Calculated properties

According to DFT (r2SCAN), Ga5Al3Sb4As4 (Amm2) (+3% uniaxial strain parallel to [100]) has a lowest optical phonon at the zone centre (negative if imaginary) of 53.80 cm⁻¹.

At the r2SCAN+D3(BJ) level, In6PAs4Sb (Pmm2) (remark: doubtful: the gap is so narrow that the bands may be crossed or inverted) shows a calculated band gap of 0.02 eV.